[transition-state theory on ωB97M-V//r²SCAN+rVV10] a-SiO2 slab with 4.1 surface OH per nm², reaction O-H* + Ru(dmpd)2 → O-Ru(dmpd)* + Hdmpd (Ru(dmpd)2 = bis(2,4-dimethylpentadienyl)ruthenium) at a full inhibitor layer of (dimethylamino)trimethylsilane (bound by SiMe3(NMe2) + H* → SiC3H9* + C2H7N; 2.8 per nm²), less one molecule per cell,, A = 1.45 nm², P = 10 Pa (remark: not checked against measurements; one patch of a glass that a learned potential made; the slab has a lower form; with estimated vibrations): log10(r_net / s⁻¹) per site at 150 °C, competing reactions neglected = -8.3, log10(r_net / s⁻¹) per site at 250 °C, competing reactions neglected = -6.9, log10(r_net / s⁻¹) per site at 350 °C, competing reactions neglected = -6.0